Computed values

Crystal, Symmetry, System, Method, Remark, Result
OsCl4, Cmmm, "point defect V_Cl^{0} (2-fold site), supercell of 30 atoms, under osmium-rich conditions", PET-OMat-S+D3(BJ) (machine-learned potential), doubtful, ΔE_f 2.09 eV
Ba8Sb4OH2, I4/mmm, "neutral Ba vacancy (next to 4 H), 30-atom cell", TASK, "doubtful: the moment doesn't fit the electron count, so bands are partly filled on this k-mesh", net spin magnetic moment per cell 1.235 μ_B; maximum site-projected spin moment 0.098 μ_B
CsRbHCl, R3m, "(11-20) face, 9.1-Å-thick slab", PBEsol, -, ionization potential 3.59 eV
Sr2PAt, R-3m, "point defect At_P^{0}, 28-atom host supercell", B1WC, -, theoretical max. energy gap near E_F 1.722 eV; net spin magnetic moment per cell 0.000 μ_B; maximum site-projected spin moment 0.000 μ_B
Si5C3, P3m1, "point defect V_Si^{0} (site 3 of 5), supercell of 32 atoms, under silicon-rich conditions", SCAN, doubtful: it includes the strain energy of another functional's geometry, ΔE_f -2.06 eV
PtAg3, P-6m2, "point defect Ni_Pt, 1 out of 9", HSE06, doubtful: it includes the strain energy of another functional's geometry, substitution energy E_sub 0.98 eV
Y2AuCuSi2, P-6m2, "point defect Ni_Cu, 1 out of 4", SOGGA, -, density of states within about 0.4 eV of the Fermi energy 0.465 states/eV per atom
CrSbSe, P213, -, r2SCAN, -, magnetic moment 1.00 μ_B/atom
MgGa2GeN4, I-42m, "(100) face, 11.4-Å-thick slab", HSE12, -, theoretical energy band gap 1.28 eV
Cs2TiBr5I, I4mm, -, HSE06, -, atomic volume 38.5 A^3/atom
Pt4Ni3Sn, I4/mmm, -, r2SCAN, doubtful, atomic volume 14.2 A^3/atom
Cd3S2Se, Cc, "(010) surface, 7.3 Å film", HSE06, -, ionization potential 6.43 eV